Simulation summary

With r2SCAN+rVV10, we obtain for a neutral silver-site vacancy in AgTeY2 (Cmcm) a vacancy-induced change in total magnetic moment of 1.01 Bohr magnetons.